According to harmonic transition-state theory on r²SCAN+rVV10//rev-vdW-DF2, the reaction NiCp(NO)* → Ni(Cp)* + NO* on Ni/Si-terminated NiSi(111) precovered with 1.9 (Cp) per nm² (1.54 nm² cell) (remark: the same calculation in rev-vdW-DF2 missed its lab check on clean surfaces' barriers; may be too fast, as any rise to the separated fragments isn't counted) has a log10(k1/s⁻¹), forward step, T = 200 °C of 9.4, a log10(k1/s⁻¹), forward step, T = 300 °C of 9.9, a log10(k1/s⁻¹), forward step, T = 400 °C of 10.3 and a log10 of the reactive sticking coefficient at 300 °C, neglecting site blocking by the layer of 0.0. At the harmonic transition-state theory on RPBE//rev-vdW-DF2 level, the reaction IrCp(CO)2* + O* → Ir(CO)2* + cyclo[CH(O)CHCHCHCH]* on Ir(100) (remark: an adsorbate's ring lies on the surface, and has nearly left its metal; a much lower path may exist) shows a log10 of the forward rate constant in site⁻¹ s⁻¹ at 200 °C and unit coverages of -1.8, a log10 of the forward rate constant in site⁻¹ s⁻¹ at 300 °C and unit coverages of 0.9 and a log10 of the forward rate constant in site⁻¹ s⁻¹ at 400 °C and unit coverages of 2.9. According to harmonic transition-state theory on r²SCAN+rVV10//rev-vdW-DF2, H transfer from adsorbed SiH3CH3 to the surface, leaving adsorbed SiH2CH3, on Si-terminated C54-TiSi2(111) already bearing 10.3 CH3 per square nanometer (1.36 nm² cell) (remark: the same calculation in rev-vdW-DF2 missed its lab check on clean surfaces' barriers; the surface itself rearranges; the layer rearranges into a lower form than its reference; the layer has a lower arrangement that the search missed; the barrier may be too high, as the path starts above the reactants' lowest state; counts from the reactant's rearranged layer; may include a further rebuilding of the surface) has a log10(k1/s⁻¹), forward step, T = 200 °C of -13.6, a log10(k1/s⁻¹), forward step, T = 300 °C of -9.4 and a log10(k1/s⁻¹), forward step, T = 400 °C of -6.4. At the harmonic transition-state theory on optB88-vdW//rev-vdW-DF2 level, the reaction NH3* + O* → NH2* + OH* on Pt(111) (remark: the same calculation in rev-vdW-DF2 missed its lab check on barriers; the saddle is mainly another motion than the bond's breaking) shows a log10 of the forward rate constant in site⁻¹ s⁻¹ at 200 °C and unit coverages of -5.2, a log10 of the forward rate constant in site⁻¹ s⁻¹ at 300 °C and unit coverages of -1.9, a log10 of the forward rate constant in site⁻¹ s⁻¹ at 400 °C and unit coverages of 0.4 and a log10 of the backward rate constant in site⁻¹ s⁻¹ at 300 °C and unit coverages of 4.2.